Computed values

Calculations on Al(CH3)3 adsorbed on Al/Ni-terminated NiAl(110) precovered with 7.5 Cl per nm² (0.94 nm² cell) with rev-vdW-DF2 (remark: a rough estimate, and no saddle) yield an energy to press the molecule through the layer, relative to the gas of 0.15 eV.